First-principles data

r2SCAN+rVV10 gives Rb2RhCl6 (space group Fm-3m) a PDOS(E$_F$) of rhodium 4d orbitals per eV per atom of Rh of 3.46 and a PDOS(E$_F$) of chlorine 3p orbitals per eV per atom of Cl of 0.51.
r2SCAN+rVV10 gives C$_2$H$_3$ClCu$_2$N$_4$S (space group C2/c, No. 15) a H 1s orbital occupancy per atom of 0.6, a hydrogen 1s band centre (filled states only, valence band top at zero) of -6.38 eV, a S 3p orbital occupancy per atom of 3.8, a sulfur 3p band centre (filled states only, valence band top at zero) of -4.88 eV, a Cl 3p orbital occupancy per atom of 5.6 and a chlorine 3p band centre (filled states only, valence band top at zero) of -4.01 eV.
r2SCAN gives intermetallic Ba$_2$Ag$_3$Al (space group Fmmm, No. 69) a calculated E$_g$ of 0.00 eV.
r2SCAN gives KNaLaBiO$_5$ (space group P4/nmm, No. 129) an in-plane electron effective mass m*$_{ab}$ of 0.47 mₑ and an effective electron mass in the c direction of 0.64 mₑ.
r2SCAN + SOC predicts that calcium lanthanum protactinium selenide (Ca$_2$LaPaSe$_6$) (space group R3, No. 146) has a valence-band spin splitting of 49 meV, a k-linear spin-splitting coefficient of the valence band of 0.41 eV Å, an energy separation of the spin-split conduction bands of 31 meV and a conduction-band spin-splitting constant α of 0.13 eV Å.
r2SCAN+U gives V$_3$(PO$_4$)$_2$ (vanadium(II) phosphate) (space group P$\bar{1}$, No. 2) an average electron effective mass of 4.90 mₑ.
r2SCAN predicts that ordered Hg$_{0.2}$Cd$_{0.8}$O (space group C2/m, No. 12) has a 44 component of the elastic stiffness tensor in Voigt notation of 41.9 GPa, a 55 component of the elastic stiffness tensor in Voigt notation of 39.5 GPa, a 66 component of the elastic stiffness tensor in Voigt notation of 29.3 GPa, a 15 component of the elastic stiffness tensor in Voigt notation of 2.9 GPa, a 25 component of the elastic stiffness tensor in Voigt notation of 4.0 GPa and a 35 component of the elastic stiffness tensor in Voigt notation of -5.6 GPa.
r2SCAN+rVV10 predicts that Cs2PrErSe4 (space group P2/m) has an average volume per atom of 33.0 Å3/atom.
r2SCAN predicts that In$_2$TeO$_6$ (indium tellurate) (space group P321, No. 150) has an electron effective mass for density of states calculations of 0.24 mₑ, an effective density of states in the conduction band at 300 K of 3e+18 cm⁻³, a CB1–CB2 separation of 2.79 eV, an effective mass (holes) of 7.0 mₑ, a hole density-of-states effective mass of 12 mₑ and an effective density of states in the valence band at 300 K of 1e+21 cm⁻³.
r2SCAN gives Sr3CaPd8 (space group R3m) a plasma frequency ω$_p$ of 2.88 eV, a √⟨v_F²⟩ of 4.21 ×10⁵ m/s, a ρλ of 29.2 ×10⁻¹⁶ Ω m², a smallest principal plasma frequency of 2.85 eV, a max. plasma freq. of 2.90 eV and a figure of merit ρλ along the optimal transport axis of 28.6 ×10⁻¹⁶ Ω m².
r2SCAN predicts that Ca3La3Au4 (space group Amm2) has a small-sphere absorption in water over the 400–700 nm range of 41 μm²/μm³ and a small-sphere absorption in water over the 700–1350 nm range of 5.8 μm²/μm³.
r2SCAN gives SrCuGaF6 (space group C2) a valence-band hole effective mass at an angle of 2° to a of 16 mₑ and a hole effective mass along b of 19 mₑ.